Simulation summary

Ca4SmO(BO3)3 [Cm] by r2SCAN → E_form -3.22 eV atom⁻¹
orthorhombic NiZr2Sc [Cmcm] by r2SCAN → E_form -0.22 eV atom⁻¹
cubic HfCu4Te4 [P-43m] by r2SCAN → E_form -0.34 eV atom⁻¹
orthorhombic In2Ir [Fddd] by r2SCAN → E_form -0.25 eV atom⁻¹